amorphous S0.7Sb0.22Ge0.08; r2SCAN+rVV10 (remark: a learned potential made the glass); harmonic specific heat at 500 K 0.436 kJ/(kg K); harmonic specific heat at 600 K 0.441 kJ/(kg K)